First-principles data

* Na2CdSn [P6_3/mmc, No. 194]: r2SCAN states at the Fermi level per eV per atom of its element (Cd 4d) 0.004, states at the Fermi level per eV per atom of its element (Sn 5s) 0.00, states at the Fermi level per eV per atom of its element (Sn 5p) 0.16